Simulation summary

MACE-MPA-0 (machine-learned potential) predicts that Al6PAs5 in P3m1 has an elastic stiffness coefficient c44 of 30.14 GPa.

SevenNet-l3i5 (machine-learned potential) gives C1 Hf1 N2 Zr2 in I4/mmm, no. 139 an elastic stiffness coefficient c44 of 119.7 GPa, a Voigt-Reuss-Hill Poisson ratio ν_VRH of 0.267, a polycrystalline P-wave velocity of 6.973 km s⁻¹, a shear sound speed (polycrystalline) of 3.933 km s⁻¹ and a Debye temperature from elastic constants of 562.1 K.